Computed values

1. O-vacancy defect with 2 added H near the interface of amorphous SiO<sub>2</sub> on amorphous InGaZnO<sub>4</sub>, model 2, 0.4 Å from interface 1 on the amorphous SiO<sub>2</sub> side: HSE (remark: one site in one model; includes a wider rearrangement of the stack; the passivant doesn't stay bonded at the defect; an unsure charge correction; its depth differs with its charge; not checked against measurements) binding energy (positive if bound) relative to 2 free H atoms (Fermi level at the VBM of amorphous InGaZnO4) 10.65 eV, binding energy (positive if bound) relative to 2 free H atoms (Fermi level at mid-gap of amorphous InGaZnO4) 8.02 eV